Computed values

Al₆Pt (C2/m) was studied in HSE06, where its calculated bandgap equals 0.00 eV. Within HSE06, La₃Cs₃S₃Te₂Se (Cm) is found to have a calculated bandgap of 2.59 eV. AgCu₂Ru₃ (P3m1) (with the lattice vectors of Ru₃Ir₂Ag) was studied in r²SCAN+rVV10, where its calculated bandgap equals 0.00 eV. Zn₄NiY (P6̄m2) was studied in AM05, where its calculated bandgap equals 0.00 eV.